Computed values

crystal	space group	method	cell volume per atom [A^3/atom]
BaIn3Al	I4mm, #107	GGA-PBEsol	27.4
PbTaS2	R-3m, #166	r²SCAN	22.3